Calculations on CsCl-type barium telluride with r2SCAN+rVV10 yield an elastic tensor component C11 of 88.6 GPa, an elastic tensor component C12 of 10.5 GPa and an elastic tensor component C44 of 10.9 GPa.
With r2SCAN meta-GGA, we obtain for Zn3Cu8 (No. 12) an elastic tensor component C44 of 84.8 GPa, an elastic tensor component C55 of 43.2 GPa, an elastic tensor component C66 of 84.6 GPa, an elastic tensor component C15 of -30.4 GPa, an elastic tensor component C25 of 0.2 GPa and an elastic tensor component C35 of 29.2 GPa.
Calculations on Au3Sb2F18 (No. 14) with r2SCAN+rVV10 yield an elastic tensor component C46 of -2.4 GPa.
Calculations on Ca4AsNTe (No. 63) with r2SCAN+rVV10 yield an elastic tensor component C11 of 111 GPa, an elastic tensor component C12 of 25.7 GPa, an elastic tensor component C13 of 30.5 GPa, an elastic tensor component C22 of 117 GPa, an elastic tensor component C23 of 28.0 GPa and an elastic tensor component C33 of 110 GPa.
Calculations on IrGaCaO6 (No. 163) with r2SCAN meta-GGA yield an elastic tensor component C11 of 225 GPa, an elastic tensor component C12 of 119 GPa, an elastic tensor component C13 of 68.0 GPa, an elastic tensor component C33 of 110 GPa, an elastic tensor component C44 of 44.2 GPa and an elastic tensor component C15 of 19.7 GPa.
Calculations on Bi4Cs6O9 (No. 2) with r2SCAN meta-GGA yield an elastic tensor component C45 of -0.2 GPa, an elastic tensor component C46 of -0.1 GPa and an elastic tensor component C56 of -1.1 GPa.
Calculations on Na2LiN3H6 (No. 84) with r2SCAN meta-GGA yield an elastic tensor component C11 of 62.8 GPa, an elastic tensor component C12 of 13.7 GPa, an elastic tensor component C13 of 16.0 GPa, an elastic tensor component C33 of 42.8 GPa, an elastic tensor component C44 of 14.5 GPa and an elastic tensor component C66 of 16.3 GPa.
Calculations on CaNiZn (C2/m) with r2SCAN meta-GGA yield an elastic tensor component C44 of 25.4 GPa, an elastic tensor component C55 of 24.1 GPa, an elastic tensor component C66 of 35.9 GPa, an elastic tensor component C15 of -5.5 GPa, an elastic tensor component C25 of 3.5 GPa and an elastic tensor component C35 of 3.7 GPa.
With r2SCAN meta-GGA, we obtain for In5AuCa6 (No. 65) an elastic tensor component C44 of 35.3 GPa, an elastic tensor component C55 of 38.1 GPa and an elastic tensor component C66 of 7.1 GPa.
With r2SCAN meta-GGA, we obtain for Bi3CuO6 (P2/m) an elastic tensor component C46 of -0.3 GPa.
With r2SCAN meta-GGA, we obtain for BiMg2CaN (No. 123) an elastic tensor component C11 of 131 GPa, an elastic tensor component C12 of 62.0 GPa, an elastic tensor component C13 of 28.8 GPa, an elastic tensor component C33 of 143 GPa, an elastic tensor component C44 of 57.1 GPa and an elastic tensor component C66 of 90.6 GPa.
With r2SCAN+U, we obtain for CrO(OH) (chromium oxyhydroxide) (No. 31) an elastic tensor component C11 of 314 GPa, an elastic tensor component C12 of 111 GPa, an elastic tensor component C13 of 98.4 GPa, an elastic tensor component C22 of 295 GPa, an elastic tensor component C23 of 124 GPa and an elastic tensor component C33 of 368 GPa.
With r2SCAN meta-GGA, we obtain for InFe2La (No. 51) an elastic tensor component C44 of 36.2 GPa, an elastic tensor component C55 of 3.3 GPa and an elastic tensor component C66 of 67.2 GPa.
With r2SCAN meta-GGA, we obtain for WNb3B4 (No. 6) an elastic tensor component C46 of -1.7 GPa.
With r2SCAN meta-GGA, we obtain for ZrHf3N2 (No. 164) an elastic tensor component C11 of 362 GPa, an elastic tensor component C12 of 74.4 GPa, an elastic tensor component C13 of 96.6 GPa, an elastic tensor component C33 of 355 GPa, an elastic tensor component C44 of 72.2 GPa and an elastic tensor component C14 of -37.4 GPa.
With r2SCAN meta-GGA, we obtain for Pd4TiZrHfAs4 (No. 6) an elastic tensor component C44 of 54.9 GPa, an elastic tensor component C55 of 52.3 GPa, an elastic tensor component C66 of 69.2 GPa, an elastic tensor component C15 of 2.0 GPa, an elastic tensor component C25 of 0.8 GPa and an elastic tensor component C35 of 6.7 GPa.